parallel bilayer of H-WTe2 on SnS2 in AbC CaC stacking, stacking notation starts at the bottom, capitals mark anions, common in-plane lattice imposed on the layers; optB86b-vdW (remark: not checked against measurements; rough, as the gap is nearly or fully closed; sensitive to the choice of valence shells); energy relative to AbC AbA stacking: 82.17 meV per unit cell; interlayer spacing between the facing atomic planes: 3.878 Å